{"formula": "orthorhombic Cu2HgGeS2Te2", "sg": "Fmm2", "case": "biaxially strained by +1.6% in the (010) plane", "xc": "r²SCAN", "distance from copper to the furthest atom in its first coordination sphere [Å]": 2.598, "out-of-plane strain normal to (010) [%]": -1.004}
{"formula": "NiAs-type scandium monotelluride", "case": "biaxially strained by -1% in the (11-20) plane", "xc": "HISS", "electronic density of states near the Fermi level (within about 0.2 eV) [states/eV per atom]": 0.440, "strain energy per atom [meV atom⁻¹]": 1.988, "mean in-plane normal stress in the tension-positive convention [GPa]": -1.311}
{"formula": "monoclinic RbFeSe2", "sg": "C2/c", "xc": "HSE06", "ΔHf [eV atom⁻¹]": -1.0}
{"formula": "cubic ScIn3", "sg": "Fm-3m", "xc": "r²SCAN", "electronic density of states near the Fermi level (within about 0.2 eV) [states/eV per atom]": 0.759, "mean magnitude of the group velocity on the Fermi surface [10⁵ m/s]": 6.494}
{"formula": "RbCrF6", "sg": "R-3", "case": "-1.2% biaxial strain in the (0001) plane", "xc": "mBJ", "net spin moment [μ_B/atom]": 0.1}
{"formula": "PbCdSn2Se4", "sg": "C2/m", "xc": "r²SCAN", "ΔHf [eV atom⁻¹]": -0.5}
{"formula": "MgCO3", "sg": "P321", "case": "+2% uniaxial strain along [0001]", "xc": "PET-MAD-S 1.6 (machine-learned potential)", "average lattice thermal conductivity at 300 K [W/m·K]": 8.070, "lattice thermal conductivity perpendicular to the c axis at 300 K [W/m·K]": 8.600, "c-axis κ_lat at 300 K [W/m·K]": 7.010, "mean κ_lat of the monoisotopic crystal at T = 300 K [W/m·K]": 8.149, "experimental value": "unstrained MgCO3 (magnesite, R-3c): thermal conductivity 5.83 W/(m K) (polycrystal, 298 K), thermal conductivity 5.82 W/(m K) (298 K, natural), thermal conductivity 5.83 W/(m K)"}
{"formula": "tetragonal NbVAu2", "sg": "P4/mmm", "xc": "PBEsol", "cell volume per atom [Å^3/atom]": 16}
{"formula": "TiHfCr4", "sg": "F-43m", "xc": "MACE-MPA-0 (machine-learned potential)", "bulk elastic modulus [GPa]": 173}
{"formula": "wurtzite BP", "sg": "P63mc", "case": "+2% uniaxial strain along [11-20]", "xc": "PET-OMat-S+D3(BJ) (machine-learned potential)", "strain energy per atom [meV atom⁻¹]": 5.245, "uniaxial stress (+ tensile, − compressive) [GPa]": 7.253}
{"formula": "tetragonal KRbRuSe2Cl4", "sg": "I-4m2", "xc": "r2SCAN+D3(BJ)", "ΔHf [eV atom⁻¹]": -1.1}
{"formula": "trigonal Sn5PbTe6", "sg": "P-31m", "xc": "PET-OMat-S (machine-learned potential)", "ΔHf [eV atom⁻¹]": -0.3}
{"formula": "monoclinic Zn2HfO4", "sg": "C2/m", "xc": "r²SCAN", "electron effective mass m* [mₑ]": 0.36}
{"formula": "HfMoN", "sg": "P4/nmm", "xc": "PBEsol", "resistivity–mean free path product in the basal plane [10⁻¹⁶ Ω m²]": 11.65, "ρλ product along [001] [10⁻¹⁶ Ω m²]": 12.21, "isotropic Poisson ratio (VRH)": 0.264, "polycrystalline longitudinal sound velocity [km/s]": 6.203, "isotropic aggregate VS [km/s]": 3.514, "θD from elastic constants [K]": 496.0}
{"formula": "trigonal ScKTe2", "sg": "P-3m1", "case": "in the unit cell of ScAgTe2", "xc": "evGW@r2SCAN", "calculated energy gap [eV]": 2.2}
{"formula": "B2 PdCu", "sg": "Pm-3m", "case": "biaxially strained by -0.5% in the (111) plane", "xc": "HISS", "remark": "without LO-TO splitting", "highest optical phonon frequency at Γ [cm^-1]": 216}
{"formula": "rhombohedral TiSnPtS6", "sg": "R3", "case": "biaxially strained by -2.4% in the (0001) plane", "xc": "r2SCAN+D3(BJ)", "strain energy per atom [meV atom⁻¹]": 11.75, "mean in-plane normal stress in the tension-positive convention [GPa]": -3.849}
{"formula": "tetragonal Hf3TaC4", "sg": "P4/mmm", "xc": "HSE06", "calculated energy gap [eV]": 0.0}
{"formula": "tetragonal SrMg2H6", "sg": "P4/mmm", "xc": "PBEsol", "lowest ω_opt(Γ) (< 0 if imaginary) [cm^-1]": 164.4, "relative permittivity εr (electronic contribution, averaged over directions)": 3.861, "directionally averaged long-wavelength refractive index": 1.965}
{"formula": "K2HfTeO6", "sg": "Fm-3m", "xc": "r²SCAN", "electron effective mass m* [mₑ]": 0.43}
{"formula": "orthorhombic ordered Ba0.5Sr0.5Au2", "sg": "Immm", "xc": "r²SCAN", "cell volume per atom [Å^3/atom]": 27}
{"formula": "Cu2ThSb2", "sg": "P-3m1", "xc": "HISS+SOC", "remark": "without LO-TO splitting", "highest optical phonon frequency at Γ [cm^-1]": 194}
{"formula": "tetragonal Hf4PbGeAs6", "sg": "I-42m", "xc": "r²SCAN", "cell volume per atom [Å^3/atom]": 20}
{"formula": "trigonal BeHg2Te3", "sg": "P3m1", "xc": "r²SCAN", "remark": "doubtful: the gap is so narrow that the bands may be inverted", "electron effective mass m* [mₑ]": 0.04}